Computed values

| Crystal | Case | Method | Ni–ligand Wiberg bond order (carboxyl O donor) | Wiberg bond order from Ni to the ligand's alcohol OH | Lowest Ni–O(H2O) WBI | Maximum Ni–OH₂ Wiberg bond index |
|---|---|---|---|---|---|---|
| [Ni(C$_{4}$H$_{5}$O$_{6}$)(H$_{2}$O)$_{4}$]⁺ cation in water | octahedral, triplet, ligand bound by 1 alcohol OH and 1 carboxyl O, protonated at alcohol O, carboxyl O and coordinated alcohol O; ligand, in any protonation state: L-tartrate | ωB97M-V/SMD//B3LYP-D4 with no outer waters | 0.19 | 0.15 | 0.16 | 0.17 |